Calculated properties

Q: What does r2SCAN give for an O atom (bonded to 1 In and 2 Ga; to 1 In, 2 Ga and 1 Zn without the defect; 2.00 Å from the defect) at an O vacancy (charge +2; the missing O was bonded to 1 In and 2 Ga; nearest metals Ga at 2.1 Å, Ga at 2.3 Å, In at 3.2 Å, In at 3.4 Å and Ga at 3.5 Å) in amorphous In-Ga-Zn-O (In:Ga:Zn = 1:2:1) (remark: not checked against measurements; a learned potential made the glass; the structure isn't a minimum in HSE06; includes a lasting rearrangement of the glass; without the cell's charged background, about 0.2 eV higher per unit of positive charge; with the core hole its sign may differ)?
A: The ΔE_B(O 1s, initial state) with respect to the pristine-film O average is -0.03 eV and the initial-state ΔBE(O 1s) vs. the same atom without the defect is 0.24 eV.

Task: estimate the r2SCAN result for the H-Sn pair (H_{i}–Sn_{Hf}) in monoclinic hafnium oxide (net spin moment: 1 μB for charge -2, 0 μB for charge -3) (remark: one charge is never the lowest (negative U); the pair isn't bound at some charges).
Answer: ΔQ (-2/-3) 3.37 amu^½ Å and largest atomic displacement between the -2 and -3 charge states 0.50 angstrom

Q: What does r²SCAN ΔSCF on r²SCAN+rVV10 geometries give for a C atom (bonded to 3 H and Hf) of intact adsorbed Hf(MeCp)2Me(OMe) on amorphous Al2O3 with 7.2 OH groups/nm² (coverage = 0.45/nm2) (remark: its lab check passed, but had no case like this; one small patch, and a learned potential made the glass; the surface is metastable, as it has a lower form; a bond of the surface opens)?
A: The C 1s binding energy (referenced to the vacuum level of the adsorbate-free surface, calibrated to one measured line) is 287.71 eV.

Q: What does PBEsol on r²SCAN geometries give for Ga migration by the vacancy mechanism in PtAl2 (space group Fm-3m) (on Al's site, paired with a vacancy of Al, rich limits set by the pure elements or spontaneous vacancies, ignoring other compounds) (remark: the same calculation in r2SCAN missed its lab check; diffusion in real samples may be far faster)?
A: The diffusion activation energy at the equilibrium vacancy concentration under Pt-rich conditions is 2.10 eV and the diffusion activation energy at the equilibrium vacancy concentration under Al-rich conditions is 3.40 eV.

Q: What does RPBE//rev-vdW-DF2 give for the reaction Ni(EtCp)2(g) + 5 CH3CH2OH(g) → Ni(s) + 5 CH3CHO(g) + 7 C2H4(g) (remark: this method missed its lab check, putting depositions too far uphill)?
A: The ΔE_rxn (electronic) is 3.84 eV, the Gibbs free energy of reaction at 200 °C and 1 bar partial pressure of each gas is -1.78 eV, the Gibbs free energy of reaction at 300 °C and 1 bar partial pressure of each gas is -2.77 eV and the Gibbs free energy of reaction at 400 °C and 1 bar partial pressure of each gas is -3.76 eV.

Q: What does r2SCAN give for one chlorine atom introduced into the amorphous Ta50Si20N30 structure (in one cell, at the highest saddle of the easiest endless path, with nearby atoms Ta 2.24, Si 2.40, Ta 2.41, N 2.51, Ta 2.54 Å away) (remark: a learned potential made the glass; no mode is imaginary here, as the unstable one also moves the host)?
A: The chlorine vibrational wavenumber in the fixed host (lowest of three modes) is 148 1/cm, the Cl vibrational frequency (host atoms fixed, middle of three modes) is 312 1/cm and the vibrational frequency ν_max of Cl (highest of 3 modes, fixed host) is 486 1/cm.

Task: estimate the DD-PBE0 on HSE06 geometries result for the Sn-Li pair (Sn_{Ga}–Li_{Ga}) in beta-gallium oxide (space group C2/m) (charge +1, spin 1, on the Ga site with 4 O at a mean 1.84 Å and the Ga site with 6 O at a mean 2.00 Å, about Cs symmetry, nucleus: Ga with 4 O at 1.82 to 1.86 Å, 3.3 Å from the atom with the most spin) (remark: the isotropic part lacks core polarization).
Answer: ⁶⁹Ga isotropic hyperfine coupling -14.3 MHz and b(⁶⁹Ga) (axial hf term, A∥ = a + 2b) 0.39 MHz

Task: estimate the rev-vdW-DF2 result for an ordered monolayer of the thiol C11H24OS (R-SH → RS* + H*, R = 11-hydroxyundecyl, H* on a surface anion) on bare AlN(10-10) (3.24 molecules per nm², 1 per cell) (remark: this kind of calculation missed its lab check; such changes were mostly too negative).
Answer: Φ_coated − Φ_uncoated (step in E_vac at zero band bending) -1.72 eV